[SCAN] Y2ZnAl [P4/mmm]: density of states within about 0.2 eV of the Fermi level = 0.527 states/eV per atom, mean Fermi velocity = 4.083 10⁵ m/s
[r²SCAN] LiSrBi [P63/mmc]: formation energy = -1.01 eV per atom
[r2SCAN+rVV10] LaCuSi2 [R-3m] (remark: doubtful: it includes the strain energy of another functional's geometry): formation energy = -0.52 eV per atom
[OFR2] ordered Sr0.5Ca1.5Zn [P4mm]: volume = 30.8 Å³ per atom
[GGA-PBEsol] ordered Mg0.5Zn0.5O [R3m], biaxial ε_∥ = +2%, (0001) plane: lattice constant a = 3.299 Å, lattice constant c = 15.47 Å, density = 4.156 g/cm³, mean distance to the nearest neighbour = 1.981 Å, shortest distance from Mg to its first shell of neighbours = 1.985 Å, longest distance from Mg to its first shell of neighbours = 1.988 Å
[optB86b-vdW] YW2B6 [P6/mmm]: density of states within about 0.2 eV of the Fermi level = 0.435 states/eV per atom
[DD-r2SCANH] RbMgSbBr6 [P312]: calculated smallest direct gap = 4.969 eV
[HSE] Ti2Zn3Ga [Pmm2], in the Zr2Zn3Ga lattice: calculated band gap = 0.00 eV
[HSE03] Sn6SiS2O6 [R3m]: calculated band gap = 2.10 eV
[HSE] Mn2AgAl3 [P4/mmm]: net magnetic moment = 1.17 μB per atom
[r2SCAN+D3(BJ)] ZrSn2S3Se3 [P3m1], biaxial ε_∥ = -0.5%, (0001) plane: energy relative to the unstrained cell = 0.581 meV/atom, mean in-plane stress, positive in tension = -0.766 GPa
[GGA-PBEsol] HfPtCuIn [F-43m]: elastic constant C44 = 80.40 GPa, Drude plasma energy (mean over directions) = 3.587 eV, resistivity times mean free path, ρλ (mean over directions) = 18.92 10⁻¹⁶ Ω m², Poisson's ratio (Hill average) = 0.389